Calculations on the reaction O-[C5H15N2Si]* + Hf(NMe2)4 → O-Hf(NMe2)3* + [C5H15N2Si]NMe2 (Hf(NMe2)4 = tetrakis(dimethylamido)hafnium) at a full inhibitor layer of tris(dimethylamino)(methyl)silane (bound by SiMe(NMe2)3 + H* → SiC5H15N2* + C2H7N; 1.4 per nm²) on a-SiO2 with an OH site density of 4.1 sites/nm² (lateral cell area 1.45 nm², under 10 Pa of gas) with transition-state theory on optB88-vdW//r2SCAN+rVV10 (remark: not checked against measurements; from a constrained structure, not a true saddle; one patch of a glass that a learned potential made; the separated products may be too high; the slab has a lower form; the true top may be higher; with estimated vibrations) yield a log10 of the net rate per site in s⁻¹, ignoring competing reactions (150 °C) of -12.7, a log10 of the net rate per site in s⁻¹, ignoring competing reactions (250 °C) of -11.4 and a log10 of the net rate per site in s⁻¹, ignoring competing reactions (350 °C) of -10.5.